Calculated properties

| compound | symmetry | case | theory | remark | result |
|---|---|---|---|---|---|
| CoNiCu<sub>2</sub>(11-20) surface | No. 166 | 3.7 Å thick film | EAM (force field) | - | surface energy 1.97 J/m^2 |
| AgGaTe<sub>2</sub>(11-20) surface | No. 160 | 6.7 Å thick film | PBEsol | - | surface energy 0.23 J/m^2 |
| CsCl-type RuAl | - | substitutional Re on the Al site, substitution level 1/16 | r2SCAN+SOC | - | density of states N(E) averaged over approximately E<sub>F</sub> ± 0.4 eV 0.646 states/eV per atom |
| CuInSTe(010) surface | No. 9 | 12.4 Å thick film | WC | doubtful: it includes the strain energy of another functional's geometry | surface energy 0.41 J/m^2 |
| TbAg2Si2 | I4/mmm | - | PBEsol+SOC | - | density of states N(E) averaged over approximately E<sub>F</sub> ± 0.2 eV 1.738 states/eV per atom; largest atomic spin magnetic moment 5.641 μ_B; largest magnitude of the atomic orbital moment μ<sub>L</sub> 1.742 μ_B |
| ScInGaN3 | Cc | neutral In vacancy, 36-atom cell | HISS | doubtful | calculated largest E<sub>g</sub> near the Fermi energy 2.021 eV |
| Ti2CrPt2CuAl2 | P-4m2 | Mg substituting for Ti, 1 in 8 | HSE06 | - | density of states N(E) averaged over approximately E<sub>F</sub> ± 0.4 eV 0.299 states/eV per atom |
| cristobalite-type GeO<sub>2</sub>(100) surface | No. 92 | 10.0 Å thick film | TM | - | CBM depth below vacuum 4.65 eV |
| Zn<sub>4</sub>O<sub>3</sub>S(100) surface | No. 121 | 7.2 Å thick film | HSE12s | - | ionization potential (IP) 5.11 eV |
| MgHg2S3 | Imm2 | (010) surface, 6.1 Å film | LDA | - | surface energy 0.42 J/m^2 |
| TiRuRhZn | P4mm | (110) surface, 8.6 Å film | HSE06 | - | calculated energy gap 0.00 eV |
| La<sub>2</sub>ScGe<sub>2</sub> | - | (100) slab, thickness t ≈ 8 Å (ordered-cell indices), Lu substitution at the outermost La sites | PBEsol | - | density of states N(E) averaged over approximately E<sub>F</sub> ± 0.2 eV 1.064 states/eV per atom |
| MoFe<sub>2</sub>Al(110) surface | No. 225 | 8.2 Å thick film | PBEsol+DMFT | not the ground state | largest long-lived d-shell local moment in the paramagnetic state 0.552 μ_B; maximum short-time (τ = 0) d-shell moment 1.880 μ_B; quasiparticle mass enhancement factor m*/m<sub>b</sub> 1.563 |
| Ta<sub>8</sub>Ru(110) surface | No. 139 | 6.9 Å thick film | PBEsol | - | density of states N(E) averaged over approximately E<sub>F</sub> ± 0.2 eV 1.097 states/eV per atom |
| Mg<sub>3</sub>N<sub>2</sub>(11-20) surface | No. 167 | 8.1 Å thick film | sX-LDA | doubtful: it includes the strain energy of another functional's geometry | surface energy 1.80 J/m^2 |
| K<sub>2</sub>CdSbH(010) surface | No. 11 | 4.8 Å thick film | HSE06 | - | ionization potential (IP) 3.31 eV |